First-principles data

SnZn5 in R32, at a pressure of 15 GPa | DFT-PBEsol | density of states within about 0.2 eV of the Fermi level 0.299 states/eV per atom
MoCaSr2O6 in I4/m | DFT-PBEsol | energy of formation -2.79 eV/atom